Simulation summary

When Nb on Ge's site next to a vacancy of Ge in rutile GeO2 (P42/mnm) (in the lowest form on its migration path) is calculated with PBEsol (remark: a rival form or path lies close; not checked against measurements), the algebraically smallest eigenvalue of P$_{ij}$, the elastic dipole tensor, in the -3 charge state with E$_F$ at the valence-band edge (positive if the crystal expands) is 10.0 eV, the middle eigenvalue of the elastic dipole tensor, charge state -3, E$_F$ at the valence band maximum (positive for lattice expansion) is 20.8 eV and the P$_1$ in the -3 charge state for E$_F$ = E$_v$ (elastic dipole principal values ordered P$_1$ ≥ P$_2$ ≥ P$_3$, positive for dilatation of the crystal) is 23.4 eV.